Computed values

Crystal & Symmetry & Case & Functional & Result \\
\hline
InSbO$_4$ (indium antimonate) & #65 & evaluated at temperature T = 300 K & r²SCAN & lattice thermal conductivity 33 W/(m K); κ$_{lat}$ without phonon-isotope scattering 34 W/(m K); lattice thermal conductivity at a grain size of 100 nm 18 W/(m K); lattice thermal diffusivity (D$_{lat}$) 13 mm²/s; C$_V$ 2.51 MJ/(m³ K); mode-heat-capacity-weighted average anharmonic linewidth as a percentage of frequency 0.93 \\
Ca3 Ga2 N4 & #12 & evaluated at temperature T = 600 K & r²SCAN & cutoff frequency for 50% of the phonon heat transport in 100 nm grains 103 cm⁻¹; cutoff frequency for 90% of the phonon heat transport in 100 nm grains 295 cm⁻¹ \\